Calculations on Hg1 Mg1 Pb1 Sn1 Te4 (P2/m) with PET-OMat-S (machine-learned potential) (remark: doubtful: the cell and its end members may not have kept one structure) yield an energy of mixing from PbSn2HgTe4 and PbMg2HgTe4 in the P2/m structure of 17.53 meV/atom.